Computed values

formula	symmetry	system	functional	result
Co2PdFe	P2_1/m	biaxial ε∥ = -0.75%, (001) plane	DFT-PBEsol	distance from iron to the furthest atom in its first coordination sphere 2.642 Å; (001) out-of-plane strain 1.275 %
FeCo2NiB4	Pm	at 16 GPa	DFT-PBE	distance from iron to the furthest atom in its first coordination sphere 2.115 Å; ΔV/V0 -4.887 %